Simulation summary

| crystal | space group | theory | remark | intrinsic carrier conc. (T = 600 K) [per cm³] | intrinsic carrier conc. (T = 900 K) [per cm³] |
|---|---|---|---|---|---|
| Hf₂FePdSb₂ | No. 122 | r²SCAN + SOC | The undoped crystal's own electrons and holes change the coefficient by 10 μV/K or more up to 10¹⁹ per cm³ at 900 K, and the second set's often at heavier doping and lower temperature too. Those values hang on the gap, and on giving electrons and holes the same relaxation time. HSE06 gives these bands a gap of 1.20 eV | 3.7e+16 | 1.6e+18 |